DFT results

Within r²SCAN+rVV10, TaSe2 (Fmm2) is found to have a heat of formation of -0.94 eV per atom. A random mixed crystal of ZnxPd1−xS (x = 0.633) (F-43m) was studied in r2SCAN meta-GGA (remark: The cell didn't keep the structure that is given, since its atoms lie 0.35 Å (rms) from their sites and it was strained by 6%, so its values are those of a distorted form), where its heat of formation equals -0.60 eV per atom. PtVTe4 (C2/m) was studied in r²SCAN+rVV10, where its heat of formation equals -0.39 eV per atom. Within r2SCAN meta-GGA, Zr8C5N3 (R-3m) is found to have a heat of formation of -1.41 eV per atom. Within r2SCAN meta-GGA, V3GaC2 (P63/mmc) is found to have a heat of formation of -0.60 eV per atom. Within r²SCAN+U, a random alloy of ZnV1.5Fe0.5O4 (I41/a) is found to have a heat of formation of -2.18 eV per atom. Within r2SCAN meta-GGA, a random mixed crystal of CaxSr1−xMoO4 (x = 0.9) (I41/a) is found to have a heat of formation of -2.75 eV per atom. Hg2PBr (Pmma) was studied in r²SCAN+rVV10, where its heat of formation equals -0.26 eV per atom. InTaSe2 (P-6m2) was studied in r2SCAN meta-GGA, where its heat of formation equals -0.75 eV per atom. rhombohedral Cr2S3 (R-3) was studied in r2SCAN meta-GGA, where its heat of formation equals -1.04 eV per atom. When Cr2S3 (phase not stated) is measured, the formation enthalpy is -432.3 kJ/mol (298.15 K). A random alloy of Y4.5In1.5WO12 (R-3) was studied in r2SCAN meta-GGA, where its heat of formation equals -3.20 eV per atom. Within r²SCAN+rVV10, a random mixed crystal of MoxW1−xSe2 (x = 0.889) (P63/mmc) is found to have a heat of formation of -0.74 eV per atom. Within r²SCAN+rVV10, MgCdTe2 (P-4m2) is found to have a heat of formation of -0.77 eV per atom. Within r²SCAN+rVV10, PaOI2 (R3m) is found to have a heat of formation of -2.22 eV per atom. Within r²SCAN+rVV10, Sr3ZnGa (Cmcm) is found to have a heat of formation of -0.26 eV per atom. Within r2SCAN meta-GGA, Sr2GeN2 (P42/mbc) is found to have a heat of formation of -0.82 eV per atom.